DFT results

With r2SCAN+D3(BJ), we obtain for RuIn2BiO8 (Cmmm) (remark: doubtful: a missing or small moment may come from starting with too little spin, or none) a DOS within ~0.4 eV of E_F of 0.194 states/eV per atom, a spin polarisation of the electronic states near the Fermi level of 60.64 % and a maximum local spin moment of 0.642 μB.
With HSE12s, we obtain for Br substituting for Se (site 1 of 3) in Sc4SSe5 (C2/m) (1 in 15) a DOS within ~0.4 eV of E_F of 0.066 states/eV per atom.
With DFT (r2SCAN), we obtain for a vanadium atom occupying a Te lattice site in Ag₂TeSe₄ (#55) (1 out of 4) a DOS within ~0.4 eV of E_F of 0.322 states/eV per atom, a spin polarisation of the electronic states near the Fermi level of 15.83 %, a net spin magnetisation per cell of 1.287 μB and a maximum local spin moment of 1.804 μB.
With r2SCAN+SOC, we obtain for the neutral point defect Va_La in LaZnSi (#194) (24-site supercell) a DOS within ~0.4 eV of E_F of 0.495 states/eV per atom.